First-principles data

Compound	System	Theory	Remark	Result
interstitial H near the interface of amorphous Al2O3 on ZnO(11-20)	0.8 Å into the ZnO from interface 1, bonded to 1 O at charge +1, bonded to 2 Zn at charge -1	HISS	one site in one model; a metastable level in HSE06; the same calculation in HSE06 missed its lab check	defect transition level (0/-1) above EV of ZnO 1.79 eV
α-cristobalite SiO2(101) with 4.9 single silanols per nm²	C atom (in C6H17N2OZr; bonded to 3 H and N; C-N 1.45 Å) of the adsorbed product of the step O-Zr(NEtMe)3* + H2O → O-Zr(NEtMe)2(OH)* + HNEtMe (earlier: Zr(NEtMe)4 binds at O-H and loses NEtMe as HNEtMe), coverage 0.61 per nm²	PBEsol ΔSCF on r2SCAN+rVV10 geometries	not checked against measurements; the product may have lower forms	ΔEB C 1s relative to Zr(NEtMe)4 in the gas phase, C with 3 H and N neighbours, averaged over 4 atoms 0.35 eV
cubic yttrium(III) oxide	F(O)-H(i) pair, charge -1, spin 1/2, about C1 symmetry, nucleus: O with 4 Y at 2.22 to 2.30 Å, 4.05 Å from the atom with the most spin	PBEsol on HSE06 geometries	-	¹⁷O Fermi contact term -12.6 MHz; axial component of the ¹⁷O hyperfine tensor, (A∥ − A_iso)/2 -2.94 MHz; Voronoi spin population of the atom 0.058 electrons
gaseous CrO2I2	name: diiododioxochromium	binary-encounter-Bethe (BEB) theory on G0W0 levels//ωB97X-D3(BJ)	not checked against measurements	total electron ionization cross section at 70 eV 16.3 Å²; total electron ionization cross section at 100 eV 15.7 Å²; total electron ionization cross section at 200 eV 12.4 Å²; total electron ionization cross section at 500 eV 7.31 Å²; total electron ionization cross section at 1000 eV 4.45 Å²